DFT results

crystal  space group  system  functional  remark  result
non-crystalline Co65Ti35  -  quenched from the melt, started from a ferromagnetic spin configuration  DFT-PBEsol  a learned potential made the glass  rough share of the projected density of states at the Fermi level (on Co) 81 %; rough share of the projected density of states at the Fermi level (on Ti) 19 %
Zr4Al3  P6/mmm  antisite disorder, long-range order parameter 0.01, where 1 is ordered and 0 random  r2SCAN on PBEsol geometries  the lattice partly rebuilt itself on relaxing; a cell changed shape, which a film might not allow  rough share of the projected density of states at the Fermi level (on Zr) 95 %; rough share of the projected density of states at the Fermi level (on Al) 5 %
dizirconium silicide  I4/mcm, no. 140  silicon atoms randomly occupying zirconium lattice sites, Zr-site fraction 9%, overall site fraction 6.2/100  r2SCAN on PBEsol geometries  -  rough share of the projected density of states at the Fermi level (on Zr) 92 %; rough share of the projected density of states at the Fermi level (on Si) 8 %
Al3Ni  Pnma, no. 62  random distribution of aluminum vacancies, Al-site fraction 8%, overall site fraction 6.2/100  r2SCAN on PBEsol geometries  the lattice partly rebuilt itself on relaxing; a cell changed shape, which a film might not allow; not fully relaxed  rough share of the projected density of states at the Fermi level (on Al) 31 %; rough share of the projected density of states at the Fermi level (on Ni) 69 %
tantalum monocarbide  Fm-3m, no. 225  copper atoms randomly occupying tantalum lattice sites, Ta-site fraction 6%, overall site fraction 2.9/100  r2SCAN on PBEsol geometries  -  rough share of the projected density of states at the Fermi level (on Ta) 78 %; rough share of the projected density of states at the Fermi level (on C) 18 %; rough share of the projected density of states at the Fermi level (on Cu) 4 %
ruthenium metal  P63/mmc, no. 194  molybdenum atoms randomly occupying ruthenium lattice sites, concentration of 12.0 per 100 host sites  r2SCAN on PBEsol geometries  -  rough share of the projected density of states at the Fermi level (on Ru) 89 %; rough share of the projected density of states at the Fermi level (on Mo) 11 %
niobium metal  Im-3m, no. 229  fluorine atoms inserted at random interstitial positions, concentration of 6.0 per 100 host sites  r2SCAN on PBEsol geometries  -  rough share of the projected density of states at the Fermi level (on Nb) 100 %; rough share of the projected density of states at the Fermi level (on F) 0.0 %
rhodium silicide  Pnma, no. 62  chlorine atoms randomly occupying silicon lattice sites, Si-site fraction 12%, overall site fraction 6.0/100  r2SCAN on PBEsol geometries  a cell changed shape, which a film might not allow  rough share of the projected density of states at the Fermi level (on Si) 11 %; rough share of the projected density of states at the Fermi level (on Rh) 85 %; rough share of the projected density of states at the Fermi level (on Cl) 4 %